NiNaO2 (Pmmn), (100) surface, 5.6-Å-thick slab by HSE06 (remark: doubtful: it includes the strain energy of another functional's geometry) => surface energy 1.07 J/m²
Co3RhMn4 (I4/mmm), (100) surface, 10.1-Å-thick slab by BEEF-vdW (remark: doubtful: it includes the strain energy of another functional's geometry) => surface energy 2.31 J/m²
HfGeTe (P4/nmm), (100) surface, 5.8-Å-thick slab by PBEsol => calculated band gap 0.00 eV
Al2NiNb (I-4m2) by HSE12s => density of states within about 0.2 eV of the Fermi level 0.627 states/eV per atom, mean Fermi velocity 4.179 10⁵ m/s
BaCaSr2Cd4 (Pm) by r²SCAN => density of states within about 0.4 eV of the Fermi level 0.812 states/eV per atom, energy of mixing from BaSrCd2 and CaSrCd2 in the R3m structure 2.917 meV/atom
GaRb4I5 (I4), (100) surface, 11.2-Å-thick slab by HSE06 => calculated band gap 4.11 eV
V2Ti, (10-10) surface slab, ≈13 Å thick, V → Ta substitution at the outermost V sites by PBEsol => density of states within about 0.2 eV of the Fermi level 1.661 states/eV per atom
GaMn3 (P63/mmc), (10-10) surface, 13.2-Å-thick slab by HSE12s (remark: not the ground state; doubtful) => work function 4.53 eV
GaSb, Ta_Ga, with 12.5% tantalum by LDA => calculated gap between filled and empty levels 0.000 eV
Zn5SSe4 (I-4), Te substituting for Se, 1 in 16 by PBEsol => substitution energy 0.70 eV
Ge (P43212), Sn_Ge (site 1 of 2), sublattice concentration 1/48 by r²SCAN => lattice constant a 5.967 Å, lattice constant c 7.136 Å, mean distance from the doped site to its 4 nearest neighbours 2.626 Å, change in volume per atom 0.928 %
Y2PtIn, (110) film, about 10 Å thick (on the ordered crystal's own axes), with Ga for the outermost In by MVS => work function 3.24 eV
Y3Cu4Si2 (C2/m), (001) surface, 7.7 Å film by r²SCAN => work function 3.58 eV
Sn2Ge2Se3Te (Pm), I_Se (site 4 of 6), sublattice concentration 1/12 by PET-OMat-S (machine-learned potential) (remark: doubtful: it includes the strain energy of another functional's geometry) => substitution energy 0.39 eV
Y2CoZn (P4/mmm), (110) surface, 4.8 Å film by PBEsol => mean distance to the nearest neighbour 2.635 Å, distance between the film's outermost nuclei 2.531 Å, shortest distance between two atoms 2.553 Å
V2Nb3CN4 (P3m1), Va_N× (site 2 of 4), 40-atom supercell by PBEsol => density of states within about 0.4 eV of the Fermi level 0.433 states/eV per atom
Pb7Se3Te4 (Cm), Bi_Pb (site 2 of 7), sublattice concentration 1/21 by PBEsol => mean distance from the doped site to its 6 nearest neighbours 3.064 Å, change in volume per atom -0.071 %
MgBeSi2P4 (I-4), Sb substituting for Si (site 2 of 2), 1 in 10 by HSE06 => calculated widest gap near the Fermi level 1.354 eV, calculated gap between filled and empty levels 0.182 eV, net spin moment of the cell 1 μB, largest spin moment on one atom 0.101 μB
NbPt9Zn2 (P4/mmm), Li substituting for Zn, 1 in 4 by HSE12s => density of states within about 0.4 eV of the Fermi level 0.522 states/eV per atom
Ir4ZrMg3 (P4/mmm), Mg_Ir×, 32-atom cell, chemical potentials of the pure elements by r²SCAN+SOC (remark: doubtful: it includes the strain energy of another functional's geometry) => formation energy 0.71 eV
hexagonal La2O3, Si_O (6-fold site), sublattice concentration 1/18 by HSE06 (remark: doubtful) => calculated widest gap near the Fermi level 1.087 eV [measured: undoped La2O3 (P-3m1): band gap 6.0 eV (indirect, approximate)]
AgLaCa2F8 (I4/mmm) by RS-DDH => calculated widest gap near the Fermi level 7.862 eV, calculated gap between filled and empty levels 7.862 eV
Ba4ScBi3O12 (Im-3m), In substituting for Bi, 1 in 6 by HSE06 => substitution energy -2.44 eV
AlIn2As2Sb (Cm) by r²SCAN => mean electron effective mass 0.05 electron masses
GaNi4Zr (F-43m), Cd_Ga, sublattice concentration 1/4 by HSE06 => substitution energy 0.57 eV
ZnAu5Sr, (100) surface slab, thickness ≈ 11 Å by r²SCAN => calculated band gap 0.00 eV
NiMnP (P4/nmm), (001) surface, 11.6-Å-thick slab by r²SCAN => surface energy 1.12 J/m²
Mn2YSi2 (I4/mmm), (100) surface, 3.8-Å-thick slab by PBEsol => mean distance to the nearest neighbour 2.448 Å, distance between the film's outermost nuclei 2.387 Å, shortest distance between two atoms 2.335 Å
CsCl-type TbMg, (110) surface, 8.0-Å-thick slab by LDA (VWN) (remark: doubtful: it includes the strain energy of another functional's geometry) => surface energy 1.00 J/m²
RuCoNi2 (R-3m), (11-20) surface, 7.6 Å film by HSE06 => density of states within about 0.2 eV of the Fermi level 0.321 states/eV per atom, spin polarisation near the Fermi level -12.22 %, largest spin moment on one atom 2.238 μB
MgPtIn, (100) film, about 14 Å thick, with Sn for the outermost In by PBEsol => density of states within about 0.2 eV of the Fermi level 0.401 states/eV per atom
SnMgGeO3 (Cm) by SevenNet-l3i5 (machine-learned potential) (remark: doubtful: it relaxed to a cell whose proportions differ from the given one's by over 8%) => formation energy -1.56 eV per atom